First-principles data

## the transition state of the gas-phase ligand exchange HfF4 + SnCl4 → HfClF3 + SnCl3F, singlet path, step 1 of 2
ωB97X-D3(BJ) results
magnitude of the imaginary frequency: 27 cm-1
total Hirshfeld charge on the first reactant's atoms: -0.08 e